DFT results

## hexagonal S4Se4VW3 in P-6m2
LDA results
density of states within about 0.4 eV of the Fermi level: 0.242 states/eV per atom
largest spin moment on one atom: 0.000 μB
spin polarisation near the Fermi level: -4.49 %

## nickeline (NiAs) in P63/mmc, (11-20) surface, 9.1 Å film
revPBE results
density of states within about 0.4 eV of the Fermi level: 0.586 states/eV per atom

## trigonal CGe2Si3 in P3m1, bismuth at the germanium position (site 1 of 2), substitution level 1/8
PBEsol results
density of states within about 0.4 eV of the Fermi level: 0.185 states/eV per atom

## Pt2S2SeTe in Pm
PBE+D3(BJ) results
density of states within about 0.4 eV of the Fermi level: 0.254 states/eV per atom